Computed values

LaMg9Y2 in C2/m, monoclinic, neutral magnesium vacancy (site 1 of 3), vs. pure elements, 36 atoms/cell / OFR2 (remark: doubtful: it includes the strain energy of another functional's geometry) / E_f: 1.58 eV
CdI4V, neutral vanadium vacancy in a sheet, vs. pure elements, 36 atoms/cell / HSE06 (remark: doubtful: it includes the strain energy of another functional's geometry) / E_f: 3.83 eV
AlSr3Zn3 in P-1, triclinic, neutral zinc vacancy (next to 2 Zn), vs. pure elements, 28 atoms/cell / PBEsol / E_f: 0.67 eV
In2Mg4N in I41/amd, tetragonal, neutral nitrogen vacancy, vs. pure elements, 28 atoms/cell / optB88-vdW (remark: doubtful: it includes the strain energy of another functional's geometry) / E_f: 2.58 eV
Ba3Ca8Sr3 in P-1, triclinic, neutral calcium vacancy (next to 2 Ba, 6 Ca and 4 Sr), vs. pure elements, 28 atoms/cell / PBEsol / E_f: 1.06 eV
CuHfMoTi in P4mm, tetragonal, neutral hafnium vacancy, vs. pure elements, 32 atoms/cell / PBEsol / E_f: 3.44 eV
MgS2Se2Zn3 in R3m, rhombohedral, neutral sulfur vacancy (next to 4 Zn), vs. pure elements, 32 atoms/cell / r2SCAN / E_f: 4.05 eV
RhPdIn2 in P4/mmm, neutral C interstitial, 32-atom cell, from the pure elements / r2SCAN / E_f: 3.39 eV
AlBiO6Ru2 in R3, rhombohedral, neutral ruthenium vacancy (site 2 of 2), vs. pure elements, 40 atoms/cell / SevenNet-l3i5 (machine-learned potential) / E_f: -1.40 eV
AuLa4Pt3 in Pmm2, orthorhombic, neutral gold-on-lanthanum antisite (next to 7 Pt), vs. pure elements, 32 atoms/cell / BEEF-vdW (remark: doubtful: it includes the strain energy of another functional's geometry) / E_f: 1.30 eV
MnNb8 in I4/mmm, tetragonal, neutral niobium vacancy (14-fold site), 27-atom simulation cell, Mn-rich chemical potentials / PET-OMat-S (machine-learned potential) / E_f: 3.12 eV
NbSi6Ti5 in Immm, orthorhombic, neutral nitrogen interstitial, vs. pure elements, 24 atoms/cell / r²SCAN+SOC (remark: doubtful: it includes the strain energy of another functional's geometry) / E_f: -0.20 eV